{"compound": "NiPdSi2", "space_group": "P21", "system": "at 12 GPa", "method": "PBEsol", "volume [A^3/atom]": 12}
{"compound": "GaBAsP", "space_group": "R3m", "method": "LDA", "volume [A^3/atom]": 17}
{"compound": "TaNb3As2Bi2", "space_group": "Pmm2", "method": "PBEsol", "volume [A^3/atom]": 20}
{"compound": "tetragonal NaSr2CBr", "space_group": "P4mm", "method": "PBE", "volume [A^3/atom]": 31}